formula & space group & method & average distance between Si and its 8 nearest neighbours [angstrom] \\
\hline
ordered PdSi₀.₅Ge₀.₅ & Pmc2₁, No. 26 & PBEsol & 2.612 \\